DFT results

Crystal  Symmetry  Theory  Shear elastic modulus [GPa]  Elastic modulus [GPa]
ZnBe₃Te₄  P6₃mc  DFT (r2SCAN)  37  90
Ba₉Pd₆O₂  R3  DFT (r2SCAN)  13  35
PtAu₂  P-3m1  r2SCAN+rVV10  41  115
Mn₂Fe₃Co₄Pd₉  P4/mmm  DFT (r2SCAN)  74  195
Zr2O3Te  Pca21  r2SCAN+rVV10  48  118
Zr₃NbMoMnGe₃  Imm2  DFT (r2SCAN)  74  189
ScSnS₂Br  Pnma  r2SCAN+rVV10  24  58
Mg₅Zn₁₄ScO(OH)₂₀F₁₉  P1  DFT (r2SCAN)  47  123
CeZr2C2N  P4/nmm  DFT (r2SCAN)  121  298
Ni₂₁Cd₂In₄SbN₇  P4/mmm  DFT (r2SCAN)  66  179
ScHfMo₃C₅  Pmn2₁  DFT (r2SCAN)  179  446
Zr₃NiSi₃  Cmcm  DFT (r2SCAN)  108  264
AcIr₂Si₂  P2₁/c  DFT (r2SCAN)  47  127
Si₃(BO₃)₄  I-43d  DFT (r2SCAN)  13  33
Ni₂Cu₂Zn₃Ge  P4/mmm  r2SCAN+rVV10  37  102
Ru₇Nb₃O₂₀  P2₁/m  DFT (r2SCAN)  95  251